{"formula": "pristine Cu(111)", "case": "ordered monolayer of the carboxylic acid C12H22O2 (R-COOH → RCOO* + ½ H2, R = undec-10-enyl), 3.64 molecules/nm², 1 per cell", "xc": "BEEF-vdW on rev-vdW-DF2 geometries", "remark": "not checked against measurements", "average reaction energy per adsorbate (uncoated surface and gas as reference, negative = favourable) [eV]": -1.12, "WF of the uncoated surface [eV]": 4.99}
{"formula": "pristine Ru(0001)", "case": "ordered monolayer of the phosphonic acid C11H26NO3P (R-PO(OH)2 → RPO3H* + ½ H2, R = 11-aminoundecyl), 3.17 molecules/nm², 1 per cell", "xc": "optB88-vdW on rev-vdW-DF2 geometries", "remark": "not checked against measurements", "average reaction energy per adsorbate (uncoated surface and gas as reference, negative = favourable) [eV]": -3.34}
{"formula": "pristine W(110)", "case": "ordered monolayer of the phosphonic acid C6H6F9O3P (R-PO(OH)2 → RPO3H* + ½ H2, R = 1H,1H,2H,2H-perfluorohexyl), 3.54 molecules/nm², 1 per cell", "xc": "rev-vdW-DF2", "remark": "not checked against measurements", "average reaction energy per adsorbate (uncoated surface and gas as reference, negative = favourable) [eV]": -2.93, "area-normalised energy of reaction between the uncoated substrate and the vapour (negative when exothermic) [eV/nm²]": -10.4, "WF of the uncoated surface [eV]": 5.11}
{"formula": "bare monoclinic ZrO2(-111)", "case": "ordered monolayer of the thiol C8H18S (R-SH → RS* + H*, R = octyl, H* on a surface anion), 4.51 molecules per nm², 2 per cell", "xc": "BEEF-vdW on rev-vdW-DF2 geometries", "remark": "not checked against measurements; protons moved, so the layer isn't quite the equation's product", "average reaction energy per adsorbate (uncoated surface and gas as reference, negative = favourable) [eV]": -1.07}
{"formula": "adsorbate-free TiN(100)", "case": "ordered monolayer of the thiol C12H26S (R-SH → RS* + ½ H2, R = dodecyl), 3.74 molecules/nm², 1 per cell", "xc": "r²SCAN+rVV10 on rev-vdW-DF2 geometries", "remark": "not checked against measurements", "average reaction energy per adsorbate (uncoated surface and gas as reference, negative = favourable) [eV]": -2.28, "WF of the uncoated surface [eV]": 2.80}
{"formula": "(0001) plane of low quartz (α-SiO2) with a silanol number of 9.7 OH/nm² (all geminal)", "case": "ordered monolayer of the aminosilane C15H35NSi (O-H* + R-SiMe2(NMe2) → O-SiMe2R* + HNMe2, R = undecyl), 1.95 molecules/nm², 2 per cell", "xc": "r²SCAN+rVV10 on rev-vdW-DF2 geometries", "remark": "not checked against measurements", "average reaction energy per adsorbate (uncoated surface and gas as reference, negative = favourable) [eV]": -1.28}
{"formula": "pristine Au(111)", "case": "ordered monolayer of the phosphonic acid C12H27O3P (R-PO(OH)2 → RPO3H* + ½ H2, R = dodecyl), 3.92 molecules/nm², 2 per cell", "xc": "r²SCAN+rVV10 on rev-vdW-DF2 geometries", "remark": "not checked against measurements; without the herringbone reconstruction", "average reaction energy per adsorbate (uncoated surface and gas as reference, negative = favourable) [eV]": -1.47, "WF of the uncoated surface [eV]": 5.30}
{"formula": "pristine Mo(110)", "case": "ordered monolayer of the carboxylic acid C13H23F3O2 (R-COOH → RCOO* + ½ H2, R = 12,12,12-trifluorododecyl), 4.09 molecules/nm², 2 per cell", "xc": "r²SCAN+rVV10 on rev-vdW-DF2 geometries", "remark": "not checked against measurements; a carboxylate has bent over, and binds through its carbon too", "average reaction energy per adsorbate (uncoated surface and gas as reference, negative = favourable) [eV]": -3.48}
{"formula": "clean (0001) facet of α-phase Al2O3", "case": "ordered monolayer of the alcohol C10H5F17O (R-OH → RO* + H*, R = 1H,1H,2H,2H-perfluorodecyl, H* on a surface anion), 2.04 molecules/nm², 2 per cell", "xc": "BEEF-vdW on rev-vdW-DF2 geometries", "remark": "not checked against measurements; a surface atom has sunk, which raises the work function, and another form may be as low", "average reaction energy per adsorbate (uncoated surface and gas as reference, negative = favourable) [eV]": -2.78}
{"formula": "clean (101) facet of anatase-phase TiO2", "case": "ordered monolayer of the thiol C10H5F17S (R-SH → RS* + H*, R = 1H,1H,2H,2H-perfluorodecyl, H* on a surface anion), 2.58 molecules/nm², 1 per cell", "xc": "r²SCAN+rVV10 on rev-vdW-DF2 geometries", "remark": "not checked against measurements; protons moved, so the layer isn't quite the equation's product", "average reaction energy per adsorbate (uncoated surface and gas as reference, negative = favourable) [eV]": -1.72}
{"formula": "pristine Co(0001)", "case": "ordered monolayer of the thiol C11H24OS (R-SH → RS* + ½ H2, R = 11-hydroxyundecyl), 4.76 molecules/nm², 1 per cell", "xc": "r²SCAN+rVV10 on rev-vdW-DF2 geometries", "remark": "not checked against measurements", "average reaction energy per adsorbate (uncoated surface and gas as reference, negative = favourable) [eV]": -2.64, "WF of the uncoated surface [eV]": 5.12}
{"formula": "adsorbate-free Cu2O(111)", "case": "ordered monolayer of the phosphonic acid C6H7O3P (R-PO(OH)2 → RPO3H* + H*, R = phenyl, H* on a surface anion), 4.84 molecules/nm², 3 per cell", "xc": "BEEF-vdW on rev-vdW-DF2 geometries", "remark": "not checked against measurements; a non-stoichiometric surface may be more stable; not every molecule is bonded to the surface; protons moved, so the layer isn't quite the equation's product; includes a rearrangement of the surface", "average reaction energy per adsorbate (uncoated surface and gas as reference, negative = favourable) [eV]": -1.60}
{"formula": "Si(100)-(2×1), with one H on each dimer atom", "case": "ordered monolayer of the alkene C13H24 (Si-H* + R-CH=CH2 → Si-CH2CH2R*, R = undec-10-enyl), 3.38 molecules per nm², 2 per cell", "xc": "BEEF-vdW on rev-vdW-DF2 geometries", "remark": "not checked against measurements", "average reaction energy per adsorbate (uncoated surface and gas as reference, negative = favourable) [eV]": -1.73}
{"formula": "bare monoclinic WO3(001)", "case": "ordered monolayer of the sulfonic acid C10H5F17O3S (R-SO3H → RSO3* + H*, R = 1H,1H,2H,2H-perfluorodecyl, H* on a surface anion), 3.69 molecules per nm², 2 per cell", "xc": "BEEF-vdW on rev-vdW-DF2 geometries", "remark": "not checked against measurements; protons moved, so the layer isn't quite the equation's product", "average reaction energy per adsorbate (uncoated surface and gas as reference, negative = favourable) [eV]": -1.82}
{"formula": "bare Ag(111)", "case": "ordered monolayer of the phosphonic acid C4H11O3P (R-PO(OH)2 → RPO3H* + ½ H2, R = butyl), 3.47 molecules per nm², 1 per cell", "xc": "rev-vdW-DF2", "remark": "not checked against measurements", "average reaction energy per adsorbate (uncoated surface and gas as reference, negative = favourable) [eV]": -1.33, "area-normalised energy of reaction between the uncoated substrate and the vapour (negative when exothermic) [eV/nm²]": -4.6, "WF of the uncoated surface [eV]": 4.81}
{"formula": "OH/NH-terminated β-Si3N4(0001) (6.0 and 6.0 nm⁻², respectively)", "case": "ordered monolayer of the silanetriol C11H26O4Si (O-H* + R-Si(OH)3 → O-Si(OH)2R* + H2O, R = 11-hydroxyundecyl), 4 molecules/nm², 2 per cell", "xc": "BEEF-vdW on rev-vdW-DF2 geometries", "remark": "not checked against measurements; the silanes aren't cross-linked", "average reaction energy per adsorbate (uncoated surface and gas as reference, negative = favourable) [eV]": -0.89}